[r²SCAN+rVV10] Tl2PbAuBr6 in P-1: hole mass (at 11° from b) = 0.13 m_e, hole mass (at 18° from a) = 1.6 m_e, hole mass (at 12° from the normal to the ab plane) = 4.6 m_e
[r2SCAN meta-GGA] CaZr(SO4)3 in R3c: hole mass (in the ab plane) = 26 m_e, hole mass (along c) = 7.5 m_e
[r²SCAN+rVV10] KNaS3 in Cmc21: hole mass (along a) = 3.3 m_e, hole mass (along c) = 3.4 m_e, hole mass (along b) = 18 m_e
[r²SCAN+U] SrMo(BO3)2 in R-3: hole mass (in the ab plane) = 5.5 m_e, hole mass (along c) = 6.9 m_e
[r²SCAN+rVV10] Ag2HfCl6 in P-31m: hole mass (in the ab plane) = 2.8 m_e, hole mass (along c) = 6.7 m_e
[r²SCAN+rVV10] NH4K5Zn4Sn5S17 in I-4m2: hole mass (in the ab plane) = 2.0 m_e, hole mass (along c) = 1.7 m_e
[r²SCAN+rVV10] Li(NH3)I in Cmc21: hole mass (along a) = 1.2 m_e, hole mass (along c) = 3.8 m_e, hole mass (along b) = 11 m_e
[r²SCAN+rVV10] C10H6Cl3NO2S in P-1: hole mass (along a) = 3.1 m_e, hole mass (at 5° from the normal to the ac plane) = 24 m_e
[r²SCAN+U] AgCoTeO6 in Cc: hole mass (at 14° from the normal to the ab plane) = 1.1 m_e, hole mass (at 14° from a) = 2.7 m_e, hole mass (along b) = 4.2 m_e
[r²SCAN+U] HgFeNpO6 in P42nm: hole mass (in the ab plane) = 5.6 m_e, hole mass (along c) = 1.5 m_e
[r2SCAN meta-GGA] KCoZrS3 in Cmcm: hole mass (along c) = 0.27 m_e, hole mass (along a) = 0.99 m_e
[r²SCAN+U+rVV10] KAgVBr6 in C2: hole mass (along b) = 1.7 m_e, hole mass (along a) = 8.5 m_e
[r2SCAN meta-GGA] CsGaH2 in Pnma: hole mass (along b) = 0.095 m_e, hole mass (along c) = 2.8 m_e, hole mass (along a) = 3.6 m_e
[r2SCAN meta-GGA] W2O3(PO4)2 in Pnnm: hole mass (along a) = 3.3 m_e, hole mass (along b) = 3.9 m_e, hole mass (along c) = 18 m_e
[r2SCAN meta-GGA] SrCdAsF in P4/nmm: hole mass (in the ab plane) = 0.35 m_e
[r²SCAN+rVV10] Cu2HgSiTe3Se in Cm: hole mass (at 6° from the normal to the bc plane) = 0.14 m_e, hole mass (along b) = 0.74 m_e, hole mass (at 6° from c) = 1.5 m_e
[r²SCAN+rVV10] HgTeI in C2/m: hole mass (along b) = 0.18 m_e, hole mass (at 8° from [101]) = 0.95 m_e, hole mass (at 20° from [10−1]) = 6.1 m_e
[r2SCAN meta-GGA] Ba2SrY2Cu2PtO10 in C2/m: hole mass (along b) = 3.4 m_e, hole mass (at 7° from a) = 4.4 m_e, hole mass (at 7° from the normal to the ab plane) = 35 m_e
[r2SCAN meta-GGA] Na2Rh2ZrO6 in C2/m: hole mass (at 6° from the normal to the bc plane) = 5.0 m_e, hole mass (along b) = 7.4 m_e, hole mass (at 6° from c) = 8.8 m_e
[r2SCAN meta-GGA] NaAgTc2O8 in P-3m1: hole mass (in the ab plane) = 6.0 m_e
[r2SCAN meta-GGA] CdPa2O6 in Immm: hole mass (along b) = 0.74 m_e, hole mass (along c) = 1.4 m_e, hole mass (along a) = 2.4 m_e
[r2SCAN meta-GGA] Li7NpS6 in R3: hole mass (in the ab plane) = 4.2 m_e, hole mass (along c) = 19 m_e
[r²SCAN+U] FeBrO2 in P2/c: hole mass (along b) = 0.32 m_e, hole mass (at 16° from the normal to the ab plane) = 1.0 m_e, hole mass (at 16° from a) = 2.8 m_e
[r2SCAN meta-GGA] Cs4CaMg3F12 in R-3m: hole mass (in the ab plane) = 19 m_e